Computed values

- β-Ga₂O₃, Zn_{Ga}–Hᵢ complex, charge +1, spin 1/2, on the Ga site with 4 O at a mean 1.84 Å, about C1 symmetry, nucleus: O with 3 Ga at 1.86 to 2.01 Å, 2.43 Å from the atom with the most spin: HSE06 spin-up minus spin-down p occupation in the atom's PAW sphere 0.179 electrons
- monoclinic O₂Zr, Cl_{O}–Mg_{Zr} complex, charge 0, spin 1/2, on the O site with 3 Zr at a mean 2.09 Å, about C1 symmetry, nucleus: O with 2 Zr at 2.14 to 2.15 Å and 1 Mg at 2.33 Å, with the most spin: HSE06 (remark: this charge is never the stable one) spin-up minus spin-down p occupation in the atom's PAW sphere 0.639 electrons
- wurtzite AlN (P63mc), Cd on Al's site, charge +1, spin 1, about C1 symmetry, nucleus: N with 3 Al at 1.85 to 1.90 Å and 1 Cd at 2.11 Å, 3.47 Å from the atom with the most spin: HSE06 spin-up minus spin-down p occupation in the atom's PAW sphere 0.212 electrons
- HfO2 (Pca21), Al on Hf's site next to a vacancy of O, charge +2, spin 1/2, on the O site with 4 Hf at a mean 2.18 Å, about C1 symmetry, nucleus: O with 1 Al at 1.93 Å and 2 Hf at 2.32 to 2.50 Å, with the most spin: HSE06 (remark: the electron may be partly the host's own) spin-up minus spin-down p occupation in the atom's PAW sphere 0.621 electrons
- α-Al₂O₃, Ge_{Al}–N_{O} complex, charge -1, spin 1/2, about C1 symmetry, nucleus: N with 1 Ge at 1.79 Å and 3 Al at 1.84 to 1.93 Å, part of the defect, 1.79 Å from the atom with the most spin: HSE06 (remark: this charge is never the stable one) spin-up minus spin-down p occupation in the atom's PAW sphere 0.069 electrons